DFT results

an Li atom inserted into amorphous ZnSnO3 (Fermi level at mid-gap) was studied in DD-PBE0 on r²SCAN geometries (remark: not checked against measurements; a learned potential made the glass), where its equilibrium charge state equals 1 e.
an Na atom inserted into amorphous ZrSiO4 (Fermi level at mid-gap) was studied in HSE06 on r²SCAN geometries (remark: not checked against measurements; a learned potential made the glass), where its equilibrium charge state equals 1 e.
an Cu atom inserted into amorphous Si4O5N2 (Fermi level at mid-gap) was studied in r²SCAN+rVV10 on r²SCAN geometries (remark: not checked against measurements; a learned potential made the glass), where its equilibrium charge state equals 1 e.
an In atom inserted into amorphous Si4O5N2 (Fermi level at mid-gap) was studied in r²SCAN+rVV10 on r²SCAN geometries (remark: not checked against measurements; a learned potential made the glass), where its equilibrium charge state equals 1 e.
an excess La atom dissolved in fluorosilicate glass (SiOF) at 7% F (Fermi level at mid-gap) was studied in HSE06 on r²SCAN geometries (remark: not checked against measurements; the glass is a bond-switching model), where its equilibrium charge state equals 1 e.
Within PBEsol on r²SCAN geometries, an extra Mg atom in PSG with P:Si = 1:8 (Fermi level at mid-gap) (remark: not checked against measurements; the glass is a bond-switching model; no lower charge was tried) is found to have an equilibrium charge state of 0.00 e.
Si_i at the 90° Shockley partial in silicon (Fd-3m, #227) (Burgers vector 1/6⟨112⟩, line along ⟨110⟩, glide plane (111), core structure: glide set, with the double-period reconstruction, one defect per 15.4 Å of line) was studied in HSE06 on r²SCAN geometries (remark: not checked against measurements), where its thermodynamically stable defect charge state at the core, midgap Fermi level equals 0.00 e, its equilibrium charge state q in the bulk for E_F = E_VBM + E_g/2 equals 2 e, its Fermi level above the bulk VBM at which the defect at the core changes between charge states +1 and 0 equals 0.53 eV, its Fermi level above the bulk VBM at which the defect at the core changes between charge states 0 and -1 equals 0.79 eV, its Fermi level above the bulk VBM at which the defect in the bulk changes between charge states +2 and +1 equals 0.70 eV and its Fermi level above the bulk VBM at which the defect in the bulk changes between charge states +1 and 0 equals 0.76 eV.
a-SiO2 with one OH per six Si and one extra Ru atom (Fermi level at mid-gap) was studied in HSE06 on r²SCAN geometries (remark: not checked against measurements; the glass is a bond-switching model), where its equilibrium charge state equals 1 e.
Within r²SCAN+rVV10 on r²SCAN geometries, an Al atom inserted into amorphous CaMgSi2O6 (Fermi level at mid-gap) (remark: not checked against measurements; a learned potential made the glass) is found to have an equilibrium charge state of 3 e.
Within DD-PBE0 on r²SCAN geometries, interstitial K in Si-rich a-SiN:H (13 at.% H) (Fermi level at mid-gap) (remark: not checked against measurements; the glass is a bond-switching model) is found to have an equilibrium charge state of 1 e.
Within r²SCAN+rVV10 on r²SCAN geometries, an added Na atom in a-SiOCN (11% H) (Fermi level at mid-gap) (remark: not checked against measurements; the glass is a bond-switching model) is found to have an equilibrium charge state of 1 e.
Ni on Ge's site at the 90° Shockley partial in Ge (Fd-3m) (Burgers vector 1/6⟨112⟩, line along ⟨110⟩, glide plane (111), core structure: glide set, with the double-period reconstruction, one defect per 16.1 Å of line) was studied in HSE06 on r²SCAN geometries (remark: not checked against measurements; an electronic state is unsure), where its thermodynamically stable defect charge state at the core, midgap Fermi level equals -2 e, its equilibrium charge state q in the bulk for E_F = E_VBM + E_g/2 equals -1 e, its Fermi level above the bulk VBM at which the defect at the core changes between charge states -1 and -2 equals 0.33 eV, its Fermi level above the bulk VBM at which the defect in the bulk changes between charge states 0 and -1 equals 0.10 eV and its Fermi level above the bulk VBM at which the defect in the bulk changes between charge states -1 and -2 equals 0.40 eV.